Simulation summary

| Formula | Symmetry | System | Functional | Remark | Highest-frequency Γ mode without LO–TO splitting [1/cm] | experiment |
|---|---|---|---|---|---|---|
| YPb₂BiO₆ | C2/m | fixed YPb₂SbO₆ cell | r2SCAN | without LO-TO splitting | 720 | - |
| Y₃Co₂Ga | P4/mmm | fixed Sc₃Co₂Ga cell | SevenNet-l3i5 (machine-learned potential) | without LO-TO splitting | 216 | - |
| GaAl₇Sb₈ | P3m1 | - | PBEsol | without LO-TO splitting | 326 | - |
| CsK2Sb | Fm-3m | - | PBEsol | without LO-TO splitting | 110 | - |
| NbCoMo₄ | Cmm2 | - | r2SCAN | without LO-TO splitting | 271 | - |
| Ca2Ge4AsP3 | Pm | +6.75% shear strain between [010] and [001] | rVV10 | without LO-TO splitting | 300 | - |
| Os₄Al₃Si | P4/mmm | - | PBEsol | without LO-TO splitting | 385 | - |
| RbBaSbCl6 | P312 | - | PBEsol | without LO-TO splitting | 239 | - |
| Bi₂Te₅ | C2/m | - | LDA | without LO-TO splitting | 137 | - |
| germania | Pna2₁ | - | PBEsol | without LO-TO splitting | 911 | GeO2 (rutile, P42/mnm): highest zone-centre phonon = 870 cm⁻¹ (B2g Raman) |
| CuHg₂InSe₄ | I4̄ | - | vdW-DF-C09 | without LO-TO splitting | 215 | - |
| vanadium digermanide | I4/mmm | - | PET-OMat-S (machine-learned potential) | without LO-TO splitting | 225 | - |
| Sr₃Ca₃Pt₃Ag₂Au | C2 | +2.4% isotropic strain within the (100) plane | PET-OMat-S (machine-learned potential) | without LO-TO splitting | 167 | - |
| Ta₄Au | Fmmm | -1% isotropic strain within the (010) plane | PBEsol | without LO-TO splitting | 170 | - |
| WRh | Pmma | -1.2% biaxial strain in the (010) plane | HSE06 | without LO-TO splitting | 234 | - |
| Mg₂Nb₂S₇ | C2/m | - | PBEsol | without LO-TO splitting | 445 | - |